Computed values

When tetragonal Sr2Ga5Ge3 [P-4m2] is calculated with DFT-r2SCAN, the bulk modulus is 57 GPa.